Simulation summary

c-boron nitride, substitutional Mn on the B site, charge +1, spin 1/2, about D2d symmetry, nucleus: B with 4 N at 1.56 Å, 5.12 Å from the atom with the most spin, mean of 4 alike by r2SCAN on HSE06 geometries → boron-11 quadrupole coupling constant (QCC) -0.09 MHz, site spin magnetisation (Voronoi-cell integration) 0.001 electrons